formula; space group; functional; remark; formation energy per atom [eV per atom]; measured
Ti2WAu; Ama2; HSE; doubtful: it includes the strain energy of another functional's geometry; -0.15; -
ordered Hf0.5Ti0.5Ge2; Amm2; r²SCAN; -; -0.44; -
WNi3; P63/mmc; HSE; doubtful: it includes the strain energy of another functional's geometry; 0.14; -
LaAuInGa2; Imm2; r²SCAN; -; -0.68; -
Ba2YO3F; P4/nmm; HSE; -; -3.30; -
HfO2; Pmn21; r²SCAN; -; -3.76; HfO2 (phase not stated): formation enthalpy = -1113.7 kJ/mol
LiTiPdTl; F-43m; HSE; doubtful: it includes the strain energy of another functional's geometry; -0.37; -
TaNbTiSi6; P2; rev-vdW-DF2; doubtful: it includes the strain energy of another functional's geometry; -0.51; -